DFT results

## ordered YTa$_{0.5}$Nb$_{0.5}$O$_4$ (space group P2)
MACE-MPA-0 (machine-learned potential) results
lowest Γ-point phonon frequency excluding acoustic modes (imaginary reported as negative): 116.2 cm^-1

## HoAgSe$_2$ (space group I4$_1$/amd)
GGA-PBEsol results
a-axis length: 5.600 Å
length of lattice vector c: 11.73 Å
D$_{calc}$: 7.774 g/cm3
nearest-neighbor distance averaged over all atoms: 2.801 Å
experiment: HoAgSe2 (tetragonal, AgYbS2 type, I41md): density = 7.42 g/cm³ (X-ray)